DFT results

Within r2SCAN+D3(BJ)-ATM+SOC, tetragonal SbSO (space group I4/mmm) is found to have an electronic DOS in a window of about ±0.2 eV centered on the Fermi energy of 0.065 states/eV per atom. Within vdW-DF, tetragonal RuIn₃ (space group P4₂/mnm) (+0.8% [110] uniaxial strain) is found to have a volume of 24.8 Å³/atom. cubic ordered Na₀.₅K₀.₅In₀.₅Ga₀.₅F₃ (space group F4̄3m) was studied in DFT-PBEsol, where its volume equals 14.4 Å³/atom. tetragonal In₄N₂PAs (space group P4̄2m) was studied in PET-MAD-S 1.6 (machine-learned potential), where its volume equals 20.7 Å³/atom. Within DFT-PBEsol, orthorhombic ordered Cs₀.₅Rb₀.₅NaZrO₃ (space group Amm2) is found to have an effective mass of electrons of 0.51 m0. Within HSE06+D3(BJ), rhombohedral Cu₂SnCl₆ (space group R3) is found to have a calculated VBM–CBM gap of 2.41 eV. tetragonal CuAgHgSnS₄ (space group I4̄) ((001) biaxial strain, ε = +2.25%) was studied in DFT (r2SCAN), where its strain-induced change in total energy equals 3.783 meV/atom and its half-trace of the in-plane stress tensor (compression negative) equals 1.167 GPa. monoclinic As₄SeS₃Br₄ (space group Cm) was studied in PET-OMat-S+D3(BJ) (machine-learned potential) (remark: doubtful: the cell and its end members may not have kept one structure), where its ΔH_mix relative to AsSeBr (P21/m) and AsSBr (P21/m) equals 1.369 meV/atom. CsPbInCl6 (space group P312) (-1.6% uniaxial strain along [11-20]) was studied in MACE-MPA-0 (machine-learned potential), where its softest optical mode frequency at q = 0 (negative if unstable) equals 26.94 cm⁻¹. Within DFT-PBEsol, cubic Be₄IrAl (space group F4̄3m) is found to have a volume of 9.4 Å³/atom. monoclinic La₄CSeS₂ (space group P2/m) was studied in DFT (LDA) (remark: doubtful: it includes the strain energy of another functional's geometry), where its E_f equals -1.64 eV per atom. trigonal ZrMo₃Ga₂C₂ (space group P3m1) was studied in DFT-PBEsol, where its softest optical mode frequency at q = 0 (negative if unstable) equals 82.46 cm⁻¹, its ρph(300 K) in the ab plane equals 27.73 μΩ-cm, its phonon resistivity ρph parallel to c at T = 300 K equals 280.4 μΩ-cm, its λep equals 0.595 and its electronic mean free path ℓ at 300 K equals 3.686 nm.